DFT results

According to r2SCAN meta-GGA, Pr$_{3}$Ni$_{4}$Ge$_{4}$ (Immm) has a Ge 4p orbital occupancy per atom of 3.0 and a germanium 4p band centre (filled states only, Fermi level at zero) of -2.91 eV. According to HSE06 hybrid DFT, Eu$_{6}$PoO$_{12}$ (R$\bar{3}$) has a computed bandgap of 2.2 eV. According to r2SCAN meta-GGA, Ti$_{4}$MnIr (P4/mmm) has a magnetic moment of 0.0 Bohr magnetons per atom. At the r²SCAN+rVV10 level, TaSbS$_{4}$ (P2/m) shows a V/N of 23 Å3/atom. According to r²SCAN+rVV10 shifted to the HSE06 gap, mercury peroxide (C2/m) has a computed absorption onset energy minus bandgap of 0.92 eV, an E$_{onset}$ (direct absorption, α = 10/μm) of 3.20 eV, a linear absorption coefficient (direct transitions, 589 nm) of 0.00 per μm and an ideal solar cell efficiency for a 0.5 μm thick absorber with direct absorption only of 4.4 %. According to r2SCAN meta-GGA, MnPd$_{6}$Sb (P4/mmm) has a resistivity–mean free path product along the worst axis of 19.3 ×10⁻¹⁶ Ω m². At the r2SCAN meta-GGA level, Hf$_{4}$Ni$_{2}$AsP (Pm) shows an As 4p orbital occupancy per atom of 3.8, an arsenic 4p band centre (filled states only, Fermi level at zero) of -4.51 eV, a P 3p orbital occupancy per atom of 3.8 and a phosphorus 3p band centre (filled states only, Fermi level at zero) of -4.64 eV. At the r2SCAN meta-GGA level, nickeline (nickel arsenide) shows a bare plasma frequency ω$_{pl}$ of 6.69 eV, a v$_{F}$,rms of 7.31 ×10⁵ m/s, a λ × ρ$_{0}$ of 8.47 ×10⁻¹⁶ Ω m², a lowest plasma frequency ω$_{p}$ of 6.54 eV, a maximum Drude plasma frequency of 6.99 eV and a resistivity–mean free path product along the best axis of 7.77 ×10⁻¹⁶ Ω m².